Simulation summary

dissociative electron ionisation of an isolated MoSF4 molecule giving neutral MoF4, S⁺ and 2 outgoing electrons by r2SCAN-D4//ωB97X-D3(BJ) (remark: not checked against measurements) => thermochemical onset at 0 K 14.62 eV